Calculations on the decomposition of surface-bound MoOF4 to surface-bound MoF4 and O on Mo(110) with 10.7 coadsorbed H atoms per nm² (lateral cell area: 1.12 nm²) with harmonic transition-state theory on r²SCAN+rVV10//rev-vdW-DF2 (remark: the same calculation in rev-vdW-DF2 missed its lab check on clean surfaces' barriers; may be too fast, as any rise to the separated fragments isn't counted) yield a log10 of the forward rate constant in s⁻¹ (200 °C) of 11.0, a log10 of the forward rate constant in s⁻¹ (300 °C) of 11.3, a log10 of the forward rate constant in s⁻¹ (400 °C) of 11.6 and a log10 of the reaction probability per collision from the gas (300 °C, if the layer doesn't block it) of 0.0.